Task: estimate the BEEF-vdW (VASP) result for O on the Au(111)-supported Pt monolayer with an interlayer of Ag.
Answer: O adsorption energy at 1/4 ML coverage -1.45 eV, differential O adsorption energy from 1/4 to 1/2 ML -0.745 eV, adsorption energy of oxygen on increasing the coverage from 1/2 to 1 ML 0.644 eV and O–surface stretching frequency at 1/4 ML 360 1/cm

Q: What does LDA (SIESTA, on a learned potential's structure, single-ζ) give for a Σ17(410) grain boundary in Mo with S in hole 1 and its roomy atom taken out and S for its tight atom?
A: The RA product is 1.062 fΩ m².

Q: What does r2SCAN (our DFT code) give for an O adlayer on a monolayer Re film on Os(0001) under an imposed strain of +2%?
A: The O adsorption energy at 1/4 ML coverage is -3.91 eV and the work function shift at 1/4 ML coverage is 0.042 eV.

Q: What does LDA (CP2K, unrelaxed, basis: double-ζ polarised) give for a (11$\bar{2}$3) ruthenium grain boundary in its second structural form?
A: The RA product is 0.7184 fΩ m².

Q: What does r2SCAN (VASP, relaxed, k points: 4, spin orbit: False) give for the Si$_{0.5}$Ge$_{0.5}$/amorphous Ni$_{0.50}$(Si,Ge)0.50 interface (sample 3) with In in place of Si at site 1 of layer 3 (neighboring atoms: 1 Ge and 3 Si)?
A: The segregation energy relative to the bulk is -0.164 eV, the change in electron barrier height (ΔΦ$_{B}$,n) is 0.188 eV and the dopant-induced volume change ΔV is 8.83 Å³.

Task: estimate the LDA (SIESTA, on a learned potential's structure, single-ζ) result for the ruthenium (10$\bar{1}$1) grain boundary co-doped with carbon (interstitial site 1) and oxygen (tight substitutional site).
Answer: RA product 1.012 fΩ m²

Task: estimate the ωB97M-V (PySCF, def2-TZVPD, basis: jun-cc-pV(Q+d)Z, spin orbit: True) result for the insertion of AlF into H3Sn-PH2.
Answer: dissociation energy of the complex back to reactants 12.19 kJ mol⁻¹, barrier to insertion 85.54 kJ mol⁻¹ and energy change of the reaction -86.73 kJ mol⁻¹

Q: What does LDA (SIESTA, on a learned potential's structure, single-ζ) give for the Ru (20$\bar{2}$3) GB + 2 C (interstitial, sites 1 and 2)?
A: The RA product is 0.675 fΩ m².